Simulation summary

1. BeBr₃Li₃Te in #156: DFT (r2SCAN) ΔHf -1.38 eV atom⁻¹
2. BeBiCl₅ in #15: r²SCAN+rVV10 volume 25.4 A^3/atom
3. K₂UCmO₆ in #139: r²SCAN+U mass per unit volume 6.80 g cm⁻³, energy relative to the most stable decomposition products 40 meV per atom
4. Li₃N₁₅Na₂ in #2: DFT (r2SCAN) mass per unit volume 1.92 g cm⁻³, energy relative to the most stable decomposition products 39 meV per atom, E_coh per atom 4.08 eV atom⁻¹
5. Na6Fe(SO4)(OH)6 in R3: DFT (r2SCAN) (remark: the magnetic order is undecided) total magnetic moment per atom 0.17 μB per atom
6. F₅HgLa in #187: DFT (r2SCAN) mass per unit volume 6.94 g cm⁻³, energy relative to the most stable decomposition products 137 meV per atom, E_coh per atom 4.39 eV atom⁻¹
7. NaTi2O4 in P1, gap: HSE06, wavelength: 589, thickness: 500: r²SCAN+U with independent particles and HSE06's gap, where absorption reaches 1 per μm (remark: by direct transitions alone, 0.12 eV above the indirect gap) photon energy at which the absorption coefficient reaches 1 μm⁻¹ 1.55 eV
8. AgBaF₆ in #12: DFT (r2SCAN) reaction energy for F₂ evolution 0.79 eV per molecule, mass of F₂ liberated in step 1 per unit mass of starting material 5.3 %